crystal & system & theory & remark & result \\
\hline
Ga-Zn-O in the amorphous phase (Ga:Zn at. ratio 1:1) & Ga atom (neighbours O at 1.87, 1.89, 1.91, 1.96 and 2.14 Å; nearest metal Zn at 2.78 Å; 4.55 Å from the defect) at an O vacancy (charge +1; the missing O was bonded to 1 Ga and 3 Zn; nearest metals Ga at 1.9 Å, Zn at 2.5 Å, Zn at 2.6 Å, Zn at 2.7 Å and Ga at 3.6 Å) & HSE06 on r²SCAN geometries & a learned potential made the glass; this form is never the stable one in HSE06 & net s spin on the atom (in its PAW sphere) 0.004 electrons; net p spin on the atom (in its PAW sphere) 0.004 electrons; net d spin on the atom (in its PAW sphere) 0.002 electrons \\
amorphous InGaZnO4 & nearest metal to an H on metal at interstitial H (charge -1) & r2SCAN & such values missed their lab check; a learned potential made the glass; some sites include a lasting rearrangement of the glass; most sites probably have a lower form & size of the quadrupole coupling C_Q of ⁶⁷Zn (mean over 30 sites where that is Zn) 19.7 MHz; size of the quadrupole coupling C_Q of ⁶⁷Zn (lowest of 30 sites where that is Zn) 9.5 MHz; size of the quadrupole coupling C_Q of ⁶⁷Zn (highest of 30 sites where that is Zn) 35.2 MHz; scatter (1σ) of the size of the quadrupole coupling C_Q of ⁶⁷Zn (over 30 sites where that is Zn) 6.6 MHz; size of the quadrupole coupling C_Q of ⁶⁷Zn (mean over the 18 sites where it's bonded to 3 O and 1 H) 21.3 MHz; size of the quadrupole coupling C_Q of ⁶⁷Zn (mean over the 12 sites where it's bonded to 4 O and 1 H) 17.3 MHz \\